Calculated properties

Compound	Space group	Case	Theory	Remark	Result
Cu2SnSiP4	I-4	-	r²SCAN	-	ΔE_f -0.11 eV/atom
ScRuC2	P4/nmm	lattice fixed to that of ScFeC2	WC	-	calculated E_gap 0.00 eV
AgLi2IrH6	P-3m1	-	HSE06	-	calculated E_gap 3.10 eV
Ba2SrIn2As4	C2/m	-	TPSS	doubtful: it includes the strain energy of another functional's geometry	ΔE_f -0.91 eV/atom
MgMnRu2	R-3m	-	MS-B86bl	-	electronic density of states near the Fermi level (within about 0.4 eV) 0.933 states/eV per atom; max. atomic spin moment m_s 2.605 μ_B
neptunium trihydride (NpH3)	P-3m1	under biaxial strain of +2.4% in the (0001) plane	r²SCAN	-	V/N 10.4 A^3/atom
PbAs	P-3m1	-	vdW-DF-cx	-	electronic density of states near the Fermi level (within about 0.2 eV) 0.307 states/eV per atom; Fermi-surface average of v_F 6.614 10⁵ m/s
MoReS4	P2_1/m	at 8 GPa	r2SCAN+D3(BJ)	-	V/N 16.2 A^3/atom